| crystal | symmetry | system | functional | remark | result |
|---|---|---|---|---|---|
| HfHg₃Te₂Cl₆ | P2₁/c, no. 14 | - | AMSET (on r2SCAN's bands) | - | photodiode electron mobility μn 1.6 cm2/V·s; photodiode hole mobility μh 0.8 cm2/V·s |
| MgHfO3 | R-3 | wavelength: 213, thickness: 1200, diameter: 40, bias: 3, gap: HSE06, bands: semilocal | AMSET (on r2SCAN's bands) | - | photodiode electron mobility μn 9.3 cm2/V·s; photodiode hole mobility μh 5.9 cm2/V·s |
| monoclinic hafnium oxide | - | - | AMSET (on r2SCAN's bands) | - | photodiode electron mobility μn 23.2 cm2/V·s; photodiode hole mobility μh 10.5 cm2/V·s |
| pyrite-type SnO2 | Pa-3 | - | AMSET (on r2SCAN's bands) | - | photodiode electron mobility μn 186.0 cm2/V·s; photodiode hole mobility μh 4.0 cm2/V·s |
| BiRhS | P213 | - | AMSET (on HSE06's bands) | - | photodiode electron mobility μn 59.3 cm2/V·s; photodiode hole mobility μh 339.4 cm2/V·s |
| Ag5SbS4 | Cc | wavelength: 355, thickness: 2000, diameter: 50, bias: 3, gap: HSE06, bands: semilocal | AMSET (on r2SCAN's bands) | - | photodiode electron mobility μn 32.0 cm2/V·s; photodiode hole mobility μh 8.3 cm2/V·s |
| hexaindium heptasulfide | P2₁/m, no. 11 | - | AMSET (on r2SCAN's bands) | - | photodiode electron mobility μn 31.1 cm2/V·s; photodiode hole mobility μh 26.1 cm2/V·s |
| GaInAg₂O₄ | P3̄m1, no. 164 | wavelength: 355, thickness: 2000, diameter: 80, bias: 5, gap: HSE06, bands: semilocal, hole mobility: 23 | AMSET (on r2SCAN's bands) | with an input set by hand | photodiode electron mobility μn 212.7 cm2/V·s |
| GePSe | Pnna, no. 52 | - | AMSET (on r2SCAN's bands) | - | photodiode electron mobility μn 90.1 cm2/V·s; photodiode hole mobility μh 55.8 cm2/V·s |
| AgCuInGaTe4 | I-4 | - | AMSET (on r2SCAN's bands) | - | photodiode electron mobility μn 3135.6 cm2/V·s; photodiode hole mobility μh 147.3 cm2/V·s |
| PdTeCl2 | P-1 | - | AMSET (on HSE06's bands) | - | photodiode electron mobility μn 27.0 cm2/V·s; photodiode hole mobility μh 4.9 cm2/V·s |
| In₂ZnTeSe₃ | P2/m, no. 10 | - | AMSET (on HSE06's bands) | - | photodiode electron mobility μn 280.1 cm2/V·s; photodiode hole mobility μh 61.8 cm2/V·s |